When an In substitutional on Hf paired with an In substitutional on Hf (In_Hf–In_Hf) in monoclinic HfO2 [P21/c, No. 14] (charge -1, spin 1/2, about C1 symmetry, nucleus: Hf with 7 O at 2.01 to 2.26 Å, 3.65 Å from the atom with the most spin) is calculated with HSE06 (remark: this charge is never the stable one; the isotropic part lacks core polarization), the isotropic hyperfine coupling constant of ¹⁷⁷Hf is -1.74 MHz and the ¹⁷⁷Hf dipolar HFC A_dip (A∥ = A_iso + 2A_dip) is 0.03 MHz.